Calculated properties

ωB97M-V/SMD//B3LYP-D4 with no outer waters gives Ga(C4H4O6)(H2O)4⁺ (aq) (octahedral, singlet, ligand bound by 1 alcohol O and 1 carboxyl O, protonated at alcohol O and carboxyl O; ligand, in any protonation state: L-tartrate) a Wiberg bond order from Ga to the ligand's alcohol O of 0.57, a Wiberg bond order of the Ga–O(carboxyl) bond of 0.46, a lowest Ga–OH2 Wiberg bond index of 0.35 and a max Wiberg BO for Ga–aqua bonds of 0.37.